Computed values

According to r2SCAN, Mg6In2N in P4/mmm has a crystallographic density Dx of 3.79 g/cc, a signed distance to the hull of all other phases (positive above) of 37 meV atom⁻¹, an atomization energy per atom of 2.52 eV atom⁻¹ and a N(EF) of 0.29 per eV per atom.
According to r2SCAN, ZrTaP in Pnma, No. 62 has a crystallographic density Dx of 9.90 g/cc, a signed distance to the hull of all other phases (positive above) of -64 meV atom⁻¹, an atomization energy per atom of 6.81 eV atom⁻¹ and a N(EF) of 0.45 per eV per atom.
According to r2SCAN, double perovskite Ba2ZnMoO6 has a crystallographic density Dx of 6.62 g/cc, a signed distance to the hull of all other phases (positive above) of -7 meV atom⁻¹ and an atomization energy per atom of 5.40 eV atom⁻¹.
In the lab, ThSi2 (P6/mmm) shows a density of 7.78 g/cm³ (β, hexagonal, theoretical (X-ray) density). According to r2SCAN, beta-ThSi2 has a crystallographic density Dx of 7.81 g/cc, an atomization energy per atom of 5.72 eV atom⁻¹ and a N(EF) of 0.429 per eV per atom.
At the r2SCANh level, Sr15ZnGe16O48 in I4mm (no spin) shows a crystallographic density Dx of 6.32 g/cc.
At the r2SCAN level, Y3IrO6 in R-3 shows a crystallographic density Dx of 6.83 g/cc, a signed distance to the hull of all other phases (positive above) of 78 meV atom⁻¹ and an atomization energy per atom of 6.70 eV atom⁻¹.
According to r2SCAN, NiZn2 in P4/mmm, No. 123 has a crystallographic density Dx of 7.19 g/cc, a signed distance to the hull of all other phases (positive above) of 33 meV atom⁻¹, an atomization energy per atom of 2.70 eV atom⁻¹ and a N(EF) of 0.33 per eV per atom.
According to r2SCANh, Sr16Ge7O29(CO3) in P1, No. 1 (non-spin-polarized) has a crystallographic density Dx of 4.91 g/cc.
At the r2SCAN+rVV10 level, BiSb3S6 in P2_1/m, No. 11 shows a crystallographic density Dx of 5.10 g/cc, a signed distance to the hull of all other phases (positive above) of 22 meV atom⁻¹ and an atomization energy per atom of 3.27 eV atom⁻¹.
According to r2SCAN+rVV10, Ga3SiCN3 in Pmn2_1, No. 31 has a crystallographic density Dx of 5.50 g/cc, a signed distance to the hull of all other phases (positive above) of 61 meV atom⁻¹ and an atomization energy per atom of 5.13 eV atom⁻¹.
At the r2SCAN+U level, Cu2NiTeO6 in Ibca shows a crystallographic density Dx of 6.25 g/cc and a signed distance to the hull of all other phases (positive above) of 18 meV atom⁻¹.
According to r2SCAN, SrLaInO4 in Pca2_1, No. 29 has a crystallographic density Dx of 6.15 g/cc, a signed distance to the hull of all other phases (positive above) of 35 meV atom⁻¹ and an atomization energy per atom of 5.61 eV atom⁻¹.
At the r2SCAN+rVV10 level, Ag2CdSnTe2Se2 in C2, No. 5 shows a crystallographic density Dx of 5.89 g/cc, a signed distance to the hull of all other phases (positive above) of 40 meV atom⁻¹ and an atomization energy per atom of 2.97 eV atom⁻¹.
Experimentally, Ta3B2 (P4/mbm) has a density of 14.92 g/cm³ (tetragonal, theoretical density from lattice). At the r2SCAN level, Ta3B2 in P4/mbm shows a crystallographic density Dx of 14.92 g/cc, a signed distance to the hull of all other phases (positive above) of -31 meV atom⁻¹, an atomization energy per atom of 7.95 eV atom⁻¹ and a N(EF) of 0.24 per eV per atom.
At the r2SCAN level, ZrIr2Si2 in I4/mmm, No. 139 shows a crystallographic density Dx of 11.41 g/cc, a signed distance to the hull of all other phases (positive above) of 17 meV atom⁻¹, an atomization energy per atom of 6.85 eV atom⁻¹ and a N(EF) of 0.31 per eV per atom.
At the r2SCAN+rVV10 level, Ca3PdPt8 in R3m, No. 160 shows a crystallographic density Dx of 13.86 g/cc, a signed distance to the hull of all other phases (positive above) of 10 meV atom⁻¹, an atomization energy per atom of 5.78 eV atom⁻¹ and a N(EF) of 0.42 per eV per atom.
At the r2SCAN level, MnFe8 in R-3 shows a crystallographic density Dx of 7.65 g/cc, a signed distance to the hull of all other phases (positive above) of 52 meV atom⁻¹, an atomization energy per atom of 4.45 eV atom⁻¹ and a N(EF) of 0.83 per eV per atom.
At the PBEsol level, Zr3NbC4 in R-3m shows a crystallographic density Dx of 7.03 g/cc, a signed distance to the hull of all other phases (positive above) of 7 meV atom⁻¹ and a N(EF) of 0.28 per eV per atom.
At the r2SCAN+U level, Ni5ZrO4(BO3)2 in Pmc2_1, No. 26 shows a crystallographic density Dx of 5.27 g/cc and a signed distance to the hull of all other phases (positive above) of 51 meV atom⁻¹.
According to r2SCAN+rVV10, Ba3AgSn3 in C2/m, No. 12 has a crystallographic density Dx of 5.85 g/cc, a signed distance to the hull of all other phases (positive above) of 26 meV atom⁻¹, an atomization energy per atom of 3.62 eV atom⁻¹ and a N(EF) of 0.37 per eV per atom.
According to r2SCAN, Cu3PSe2S2 in Pmn2_1, No. 31 has a crystallographic density Dx of 4.92 g/cc, a signed distance to the hull of all other phases (positive above) of 19 meV atom⁻¹ and an atomization energy per atom of 3.52 eV atom⁻¹.
Measurements on CuGaSe2 (I-42d) find a density of 5.56 g/cm³ (chalcopyrite) and a cohesive energy of 3.456 eV per atom (heat of atomization). At the r2SCAN level, chalcopyrite CuGaSe2 shows a crystallographic density Dx of 5.54 g/cc, a signed distance to the hull of all other phases (positive above) of -42 meV atom⁻¹ and an atomization energy per atom of 3.52 eV atom⁻¹.
According to r2SCAN, Y3In5O12 in Ia-3d, No. 230 has a crystallographic density Dx of 6.24 g/cc, a signed distance to the hull of all other phases (positive above) of 105 meV atom⁻¹ and an atomization energy per atom of 5.43 eV atom⁻¹.
At the r2SCAN level, SrCu5P3 in Cmcm, No. 63 shows a crystallographic density Dx of 6.10 g/cc, a signed distance to the hull of all other phases (positive above) of -4 meV atom⁻¹, an atomization energy per atom of 3.91 eV atom⁻¹ and a N(EF) of 0.35 per eV per atom.